DFT results

ZrSi2-type hafnium disilicide / optB88-vdW (remark: doubtful: it includes the strain energy of another functional's geometry) / heat of formation -0.47 eV atom⁻¹
trizirconium tetranitride (space group I4̄3d, No. 220) / RPBE (remark: doubtful: it includes the strain energy of another functional's geometry) / heat of formation -1.45 eV atom⁻¹
lutetium orthotantalate (space group P2/c, No. 13) / SevenNet-0+D3(BJ) (machine-learned potential) / heat of formation -3.39 eV atom⁻¹
Ni₃Pt₃CoPd (space group P4̄m2, No. 115) / DFT (LDA) / heat of formation -0.03 eV atom⁻¹
Zr₂SrPbO₆ (space group Amm2, No. 38) / DFT-r2SCAN / heat of formation -3.18 eV atom⁻¹
Co₃Nb₃GeSi₂ (space group P6̄, No. 174) / DFT-PBEsol / heat of formation -0.63 eV atom⁻¹
In₅CuS₄Se₄ (space group Cmm2, No. 35) / DFT-PBE / heat of formation -0.51 eV atom⁻¹
Al₂ZnCGe (space group P3m1, No. 156) / DFT-PBE / heat of formation 0.28 eV atom⁻¹
ordered NaAgSe₀.₅Te₀.₅ (space group P4mm, No. 99) / DFT-PBE (remark: doubtful: it includes the strain energy of another functional's geometry) / heat of formation -0.56 eV atom⁻¹
ordered Sn₁.₂₅Si₀.₇₅C (space group Pm, No. 6) / DFT (LDA) (remark: doubtful: it includes the strain energy of another functional's geometry) / heat of formation 0.65 eV atom⁻¹
HfMoN2 (space group P-3m1), P-3m1 order with 8% unlike pairs / SCAN (remark: doubtful: it includes the strain energy of another functional's geometry) / heat of formation -0.97 eV atom⁻¹
Co3Au3Sn2 (space group R-3m) / DFT-r2SCAN / heat of formation 0.17 eV atom⁻¹